Simulation summary

α-quartz GeO2 (P3121), (0001) surface, 9.4 Å film; PBE; E_vac − E_VBM: 8.08 eV
rhombohedral Al2Li3(0001) surface (R-3m), 9.4 Å thick; PBE; mean density of states in a window of roughly ±0.2 eV centred on E_F: 0.448 states/eV per atom
orthorhombic Pt2GeSi (Pmn21); SevenNet-0 (machine-learned potential); bulk modulus: 136 GPa
CuGaW2O8 (P2), neutral Cu-on-W antisite (6-fold site), 24-atom cell; PBEsol; calculated maximum gap around the Fermi energy: 1.374 eV; calculated ε(lowest unoccupied) − ε(highest occupied): 0.000 eV
Sc3In2N5 (R-3m); SevenNet-0 (machine-learned potential); bulk modulus: 178 GPa
monoclinic Sn4GeCSi10 (Cm); SevenNet-0 (machine-learned potential); bulk modulus: 63 GPa
delafossite CuLaO2(11-20) surface (R-3m), 3.9 Å thick; r²SCAN; E_vac − E_VBM: 4.20 eV
GeSb2Se4 (R3m), sheet, 1 layer; rev-vdW-DF2; mean NN distance: 2.784 Å; thickness t measured between outermost atomic centres: 10.53 Å; lattice parameter along the a axis: 3.988 Å
monoclinic Zn2Mg2STe3(010) surface (Cm), 4.3 Å thick; PBEsol; E_surf: 0.27 J/m2
rhombohedral Pt3CaSrO8 (R3m); PBE0@PBE; calculated band gap: 3.24 eV
antifluorite Na2Te(110) surface, 7.8 Å thick; PET-OMat-S (machine-learned potential); E_surf: 0.26 J/m2
KHg2 (Imma), (110) surface, 4.3 Å film; r²SCAN; mean NN distance: 3.237 Å; geometric slab thickness excluding atomic radii: 3.396 Å; smallest interatomic separation: 3.090 Å